Simulation summary

the reaction Ir(cyclo[CH2CHCHCHCHCH])* → Ir* + cyclo[CH2CHCHCHCHCH]* on Ir(111) by harmonic transition-state theory on r²SCAN+rVV10//rev-vdW-DF2 (remark: the same calculation in rev-vdW-DF2 missed its lab check on barriers) → 200 °C forward rate constant, log10(k/s⁻¹) 5.2, 300 °C forward rate constant, log10(k/s⁻¹) 6.2, 400 °C forward rate constant, log10(k/s⁻¹) 6.9, log10 k_b (s⁻¹ per site, unit coverages) at 300 °C 7.2
step in which adsorbed Mo(CO)6 and adsorbed O react to give adsorbed Mo(CO)5 and adsorbed CO2 on Mo(321) by r²SCAN+rVV10//rev-vdW-DF2 (remark: this method puts whole depositions too far uphill) → ΔE_rxn (species adsorbed separately) 0.04 eV
RuSi growth by thermal ALD on CsCl-type RuSi(110) with Ru/Si termination (Ru(CO)5 pulsed first, Si2H6 second), doses: 10 Pa for 2 s then 100 Pa for 10 s, with 5 s purges by a mean-field microkinetic model on rev-vdW-DF2 (worse than guessing on published processes) (remark: this model missed its lab check; growth from the precursor alone may be false; the model has no sink for the precursor's carbon, so any that stays limits growth; unlimited, CVD-like growth from an endless supply of gas, off the film's composition, with solid C favoured) → net Ru deposition per ALD cycle at 200 °C 260 atoms/nm², net Si deposition per ALD cycle at 200 °C 400 atoms/nm², net Ru deposition per ALD cycle at 400 °C 130000 atoms/nm², net Si deposition per ALD cycle at 400 °C 200000 atoms/nm²
clean (0001) facet of Ru, tetraisopropoxohafnium adsorbed on a full inhibitor layer of (dimethylamino)trimethylsilane (bound by SiMe3(NMe2) → SiC5H14N* + ½ H2; 1.9 per nm²), less one molecule per cell,, 1.57 nm² cell, gas at 10 Pa by transition-state theory on r²SCAN+rVV10 (remark: not checked against measurements; with estimated vibrations) → log10(equilibrium coverage) of the molecularly adsorbed species at 250 °C, as a fraction of sites and with reactions neglected 0.0
second TS in the Ge-Si bond-breaking reaction of the SiGe model cluster Ge(OH)2F-SiH3 with OH⁻(aq), 3 further explicit waters, etchant at 1 mol/L, associative path; at this point: Ge-Si breaks and H transfer by B3LYP-D4/C-PCM → Ge–Si(leaving group) distance 3.495 Å, imag. freq. (abs. value) 70 cm^-1
SiH2I2 adsorbate on NH2/NH-terminated β-Si3N4(0001) (6.0 NH2 nm⁻², 6.0 NH nm⁻²), coverage 0.67 per nm², intact by ωB97M-V//r²SCAN+rVV10 (remark: not checked against measurements) → electronic adsorption energy ΔE_ads, exothermic negative -0.71 eV
polar orthorhombic (Pca21) Hf0.25Zr0.75O2 with Ce on 6.25% of the cation sites, stress-free, one quasi-random Zr23Hf7Ce2O64 cell by DFT (r2SCAN) → lattice parameter a 5.296 Å, b-axis lattice parameter 5.089 Å, unit-cell dimension along the c axis 5.116 Å
cubic PtGa [P213], r2SCAN structure by PBEsol + Boltzmann transport with a constant relaxation time (remark: the same calculation in r2SCAN missed its lab check on Hall coefficients for a constant mean free path) → ordinary Hall effect (OHE) coefficient at 295 K (weak field, negative for electrons) 8.23 ×10⁻¹⁰ m³/C
otherwise uncovered silicon (001) surface with 2×1 periodicity, reaction SiH3* → SiH2* + H* (decomposition of an adsorbed fragment; the group's H moves to a surface Si atom that is three or more bonds from its site, and its Si atom bonds to a surface Si atom that is two bonds from its site) at the two atoms of one dimer (Si-SiH3 and Si-H), 2.36 nm² cell by transition-state theory on rev-vdW-DF2//r²SCAN+rVV10 (remark: r2SCAN+rVV10 missed its lab check on barriers; a bare dimer is flat rather than buckled in some state; a spin crossing wasn't calculated) → base-10 logarithm of the barrier-crossing rate constant in s⁻¹ at 400 °C 5.0, base-10 logarithm of the barrier-crossing rate constant in s⁻¹ at 600 °C 6.7, base-10 logarithm of the barrier-crossing rate constant in s⁻¹ at 800 °C 7.8, base-10 logarithm of the barrier-crossing rate constant in s⁻¹ at 1000 °C 8.6
HCl* + * → Cl* + H* on Rh(111), with * a surface site by RPBE//rev-vdW-DF2 (remark: not checked against measurements) → ΔE_rxn (species adsorbed separately) -1.29 eV
gaseous IrF2, name: iridium difluoride by ωB97X-D3(BJ) → centre-to-ligand Ir–F distance 1.850 Å, θ(F–Ir–F) 180 degrees
the aqueous oxidation of the Si-B bond of SiH2(OH)-BH3⁻ (a cluster model of boron-doped silicon) by H2O2, 3 further explicit waters, etchant at 1 mol/L, one-step oxidation by ωB97M-V/C-PCM//B3LYP-D4 (remark: this method missed its lab check; B3LYP-D4 and ωB97M-V disagree, so the saddle may be misplaced; probably too high, as this functional overestimates saddles with a long O-O bond) → Δ‡G at 25 °C (greatest increase from the reactants or any preceding local minimum) 136.1 kJ mol⁻¹, lg(k/s⁻¹) per bond from Eyring theory at 25 °C and c(etchant) = 1 mol/L -11.0
methylated amorphous SiO2 with 2.8 × 10¹⁴ Si-CH3/cm² and 1.4 × 10¹⁴ OH/cm² (SiOCH model), reaction O-H* + Ru(cymene)(chd) → O-Ru(cymene)(chd·H)* (Ru(cymene)(chd) = (1,3-cyclohexadiene)(p-cymene)ruthenium), 1.45 nm² cell by ωB97M-V//r²SCAN+rVV10 (remark: r2SCAN+rVV10 missed its lab check on barriers; a lower path may exist; one patch of a glass that a learned potential made; the slab may have a lower form) → transition-state energy relative to the adsorbed state 0.98 eV, E_TS relative to the separated reactants -0.10 eV
gas-phase reaction SbHCl2 → SbCl2 + H by ωB97M(2)//PBE0-D3(BJ) → BDE at 298 K 258.6 kJ mol⁻¹
single Cr adatom on the bare Ti termination of TiN(111) by rev-vdW-DF2 (remark: the same calculation in r2SCAN+rVV10 missed its lab check on metal adatoms; the program warned about an electronic state) → adatom adsorption energy, E_ads = E(slab+atom) − E(slab) − E(atom) -3.215 eV
amorphous Al2O3/monolayer WSe2 stack, O atom (bonded to 4 Al at 1.83 to 2.06 Å; 3.1 Å into the amorphous Al2O3 from the interface) in a stack by HSE06 ΔSCF on HSE06+D3(BJ) geometries (remark: atoms' shifts narrowly missed their lab check; one small model of the interface) → O 1s binding energy shift relative to the average inside the amorphous Al2O3 0.22 eV